Computed values

N2H4 on Rh(111) precovered with C5HF6O2 (hfac) at 1.3 per nm², 1.57 nm² cell, hfac: hexafluoroacetylacetonate
functional: rev-vdW-DF2
shortest N-Rh distance (adsorbate N, surface Rh): 2.11 angstrom
maximum N-H bond length within the adsorbate: 1.04 angstrom
length of the N–N bond in the adsorbed state: 1.47 angstrom